formula, space group, system, functional, remark, result
CuAuLaCa, No. 216, -, SOGGA, -, softest optical mode frequency at q = 0 (negative if unstable) 54.19 cm⁻¹
BaLaZn2Si2, P-3m1, -1% biaxial strain in the (0001) plane, HSE06, -, softest optical mode frequency at q = 0 (negative if unstable) 73.70 cm⁻¹
YAsTe, No. 129, fixed ScAsTe cell, MACE-MPA-0 (machine-learned potential), -, softest optical mode frequency at q = 0 (negative if unstable) -66.08 cm⁻¹
Sb2OSeS, No. 1, -, r2SCAN, -, softest optical mode frequency at q = 0 (negative if unstable) 33.85 cm⁻¹
Ba2Zn4Bi3P, C222, +3% biaxial strain in the (001) plane, PET-MAD-S 1.6 (machine-learned potential), doubtful: it relaxed to a cell whose proportions differ from the given one's by over 8%, softest optical mode frequency at q = 0 (negative if unstable) 26.25 cm⁻¹
ZrHfS3Se, No. 6, +1% [001] uniaxial strain, PET-OMat-S+D3(BJ) (machine-learned potential), -, softest optical mode frequency at q = 0 (negative if unstable) 64.15 cm⁻¹
AlGa2In3Sb6, No. 25, -, PET-OMat-S (machine-learned potential), -, "softest optical mode frequency at q = 0 (negative if unstable) 32.69 cm⁻¹; κ_l,avg (300 K) 8.145 W/(m·K); average κ_L at 300 K (isotopically pure) 8.197 W/(m·K)"
V4TiZr, No. 216, -, HSE06, -, softest optical mode frequency at q = 0 (negative if unstable) -143.1 cm⁻¹